DFT results

oxygen vacancy (V_O) close to the interface of indium-terminated InP(001) with Al2O3, 0.1 Å into the amorphous Al2O3 from interface 1, the upper cation-terminated (001) face of InP against Al2O3, at a site bonded to 1 Al + 2 In by HSE06 (remark: one site in one model; a charge may be bound only by the small cell; this method missed its lab check) → isotropic HFCC (115In) of the atom with the largest spin population, charge state -1 5364.5 MHz
(V_O + Cl) near the interface of cation-terminated In0.5Ga0.5As(001) with overlying Al2O3, 0.1 Å deep in In0.5Ga0.5As, from interface 1 at its cation-terminated top (001) face bordering Al2O3 by HSE06 (remark: one site in one model; its depth differs with its charge; this method missed its lab check) → isotropic HFCC (115In) of the atom with the largest spin population, charge state 0 1675.7 MHz